Calculated properties

Within r2SCAN on HSE06 geometries, a substitutional Ru impurity at the Hf site in monoclinic hafnium oxide (charge -3, spin 1/2, about C1 symmetry, nucleus: O with 2 Hf at 1.93 to 1.94 Å, 3.13 Å from the atom with the most spin) (remark: this charge is never the stable one; in a test radical the isotropic part was over 25% off the all-electron value) is found to have an isotropic ¹⁷O hyperfine coupling a of -2.90 MHz and an axial ¹⁷O hyperfine coupling b (A∥ = a + 2b) of -0.99 MHz.
The B-N pair (B_Si–N_O) in alpha-quartz silica (space group #154) (charge 0, spin 1, about C1 symmetry, nucleus: O with 1 B at 1.42 Å and 1 Si at 1.60 Å, 2.43 Å from the atom with the most spin) was studied in PBEsol on HSE06 geometries (remark: the ground state is unsure; HSE06, which gave the structure, may spread the hole too far), where its isotropic ¹⁷O hyperfine coupling a equals -4.60 MHz, its axial ¹⁷O hyperfine coupling b (A∥ = a + 2b) equals -4.36 MHz, its quadrupole coupling eQVzz/h of ¹⁷O equals -5.62 MHz and its net spin on the atom (in its Voronoi cell) equals 0.055 electrons.